Ga2BiAs (P-4m2) / r2SCAN+rVV10 / volumetric mass density 6.57 g cm⁻³ / ΔE vs. competing phases 68 meV/atom / atomisation energy per atom 3.07 eV/atom / total density of states (TDOS) at E_F 0.01 per eV per atom
monoclinic In2SnSe4 (C2/m, No. 12) / rev-vdW-DF2 / volumetric mass density 5.73 g cm⁻³ / ΔE vs. competing phases 28 meV/atom / total density of states (TDOS) at E_F 0.10 per eV per atom
Sc2TiO5 (Cmc21) / r²SCAN / volumetric mass density 3.63 g cm⁻³ / ΔE vs. competing phases -6 meV/atom / atomisation energy per atom 7.02 eV/atom
Zr2SnC MAX phase / r²SCAN / volumetric mass density 7.19 g cm⁻³ / ΔE vs. competing phases -17 meV/atom / atomisation energy per atom 6.43 eV/atom / total density of states (TDOS) at E_F 0.39 per eV per atom; vs measured: density 7.2 g/cm³ (theoretical density from lattice parameters)
tetragonal KCdSb (P4/nmm, No. 129) / r²SCAN / volumetric mass density 4.69 g cm⁻³ / ΔE vs. competing phases -77 meV/atom
orthorhombic TmZr2Sn (Cmcm, No. 63) / r²SCAN / volumetric mass density 7.76 g cm⁻³ / ΔE vs. competing phases -4 meV/atom / total density of states (TDOS) at E_F 0.38 per eV per atom
CsH2PO3 (P21/c) / r²SCAN / volumetric mass density 3.14 g cm⁻³ / ΔE vs. competing phases 8 meV/atom / atomisation energy per atom 4.22 eV/atom
monoclinic Mg2CdS3 (Cc, No. 9) / r2SCAN+rVV10 / volumetric mass density 3.06 g cm⁻³ / ΔE vs. competing phases 39 meV/atom / atomisation energy per atom 3.72 eV/atom
monoclinic Cu2ZnSiSeS3 (Cm, No. 8) / r²SCAN / volumetric mass density 4.41 g cm⁻³ / ΔE vs. competing phases 10 meV/atom / atomisation energy per atom 3.79 eV/atom
Mg3TaRh4 (Pmmm) / r²SCAN / volumetric mass density 9.14 g cm⁻³ / ΔE vs. competing phases 30 meV/atom / atomisation energy per atom 4.99 eV/atom / total density of states (TDOS) at E_F 0.34 per eV per atom
monoclinic CuHgMn2O6 (C2/m, No. 12) / r2SCAN+U / volumetric mass density 5.46 g cm⁻³ / ΔE vs. competing phases 31 meV/atom
Pt2RhGe (Fmmm) / r²SCAN / volumetric mass density 15.90 g cm⁻³ / ΔE vs. competing phases 36 meV/atom / atomisation energy per atom 5.51 eV/atom / total density of states (TDOS) at E_F 0.86 per eV per atom
tetragonal NiAu3 (P4/mmm, No. 123) / r2SCAN+rVV10 / volumetric mass density 17.43 g cm⁻³ / ΔE vs. competing phases 54 meV/atom / atomisation energy per atom 4.03 eV/atom / total density of states (TDOS) at E_F 0.21 per eV per atom
tetragonal Th2Cu2Sn (P4/mbm, No. 127) / r2SCAN+rVV10 / volumetric mass density 10.51 g cm⁻³ / ΔE vs. competing phases 13 meV/atom / atomisation energy per atom 5.27 eV/atom / total density of states (TDOS) at E_F 0.76 per eV per atom
orthorhombic Rb2PbO3 (Cmc21, No. 36) / r2SCAN+rVV10 / volumetric mass density 5.91 g cm⁻³ / ΔE vs. competing phases -42 meV/atom / atomisation energy per atom 3.62 eV/atom; vs measured: Rb2PbO3 (Pnma): density 5.84 g/cm³ (single crystal, X-ray density, X-ray diffraction)
orthorhombic Cu3HfTe4 (Pmc21, No. 26) / rev-vdW-DF2 / volumetric mass density 7.45 g cm⁻³ / total density of states (TDOS) at E_F 0.302 per eV per atom
trigonal SrHfTeO6 (P312, No. 149) / r²SCAN / volumetric mass density 6.12 g cm⁻³ / ΔE vs. competing phases 14 meV/atom / atomisation energy per atom 5.61 eV/atom
melilite-type Sr2ZnSi2O7 / r²SCAN / volumetric mass density 4.10 g cm⁻³ / ΔE vs. competing phases -22 meV/atom / atomisation energy per atom 5.88 eV/atom
orthorhombic NdAgZn2 (Pnma, No. 62) / r²SCAN / volumetric mass density 7.97 g cm⁻³ / ΔE vs. competing phases 2 meV/atom / total density of states (TDOS) at E_F 0.63 per eV per atom
tetragonal Dy5Co2Au (I4/mcm, No. 140) / r²SCAN / volumetric mass density 10.16 g cm⁻³ / ΔE vs. competing phases 24 meV/atom / total density of states (TDOS) at E_F 0.74 per eV per atom
monoclinic Y2RuO6 (P21/c, No. 14) / r²SCAN / volumetric mass density 5.41 g cm⁻³ / ΔE vs. competing phases 85 meV/atom / atomisation energy per atom 6.06 eV/atom
rhombohedral Eu2AsCl (R-3m, No. 166) / r²SCAN / volumetric mass density 6.04 g cm⁻³ / ΔE vs. competing phases 7 meV/atom / atomisation energy per atom 4.07 eV/atom
rhombohedral PaCo12B6 (R-3m, No. 166) / r²SCAN / volumetric mass density 9.03 g cm⁻³ / ΔE vs. competing phases 12 meV/atom / atomisation energy per atom 5.53 eV/atom / total density of states (TDOS) at E_F 0.41 per eV per atom
Nd3PS2 (Immm) / r²SCAN / volumetric mass density 5.96 g cm⁻³ / ΔE vs. competing phases -4 meV/atom / total density of states (TDOS) at E_F 0.36 per eV per atom